formula, case, method, remark, "core-level O 1s binding energy (from the vacuum level of the adsorbate-free surface, calibrated to one measured line) [eV]", core-level O 1s binding-energy shift (relative to the substrate's own line) [eV]
"ZrO2(-111) (monoclinic, hydroxylated, bridging OH at 4.5 nm⁻²)", "surface O atom (bonded to 3 Zr, and to Hf of the adsorbate; 0.8 Å below the adsorbate-free surface's top heavy atom) beside intact adsorbed HfCp(NMe2)3, coverage 0.75 per nm²", HSE06 ΔSCF on r2SCAN+rVV10 geometries, "its lab check passed, but had no case like this; partly dissociated, with a bond stretched by over 18%; at best metastable, as a reacted form is lower; a bond of the surface opens", 534.44, -0.19
α-cristobalite SiO2(101) slab with single (Q3) silanols at a coverage of 4.9 nm⁻², "O atom (in CH5O3Si; bonded to 2 O) of the adsorbed product of the step O-SiH2Me* + O3 → O-SiHMe(OOOH)* (earlier: SiH3Me binds at O-H and loses H as H2), coverage 0.61 per nm²", PBEsol ΔSCF on r2SCAN+rVV10 geometries, "its lab check passed, but had no case like this; the product may have lower forms; less sure, as electrons probably drifted into a level that the hole pulls down", 540.82, 2.88
α-Al2O3 with a hydroxylated (0001) facet carrying terminal OH at 5.1 nm⁻² and bridged OH at 5.1 nm⁻², "surface O atom (bonded to H and Al, and to Zr of the adsorbate; 0.1 Å below the adsorbate-free surface's top heavy atom) beside the adsorbed product of the step O-H* + ZrCp(NMe2)3 → O-Zr(C5H5)(NMe2)2* + HNMe2, coverage 0.73 per nm²", PBEsol ΔSCF on r2SCAN+rVV10 geometries, "its lab check passed, but had no case like this; the product may have lower forms", 538.62, 2.11
"hydroxylated m-HfO2(-111) surface with terminal OH, bridging OH and H2O coverages of 2.3, 2.3 and 2.3 nm⁻²", "surface O atom (bonded to H and Hf, and to Al of the adsorbate; 0.2 Å below the adsorbate-free surface's top heavy atom) beside the adsorbed product of the step O-H* + AlMe3 → O-AlMe2* + CH4, coverage 0.76 per nm²", PBEsol ΔSCF on r2SCAN+rVV10 geometries, "its lab check passed, but had no case like this; the product may have lower forms", 536.92, 2.03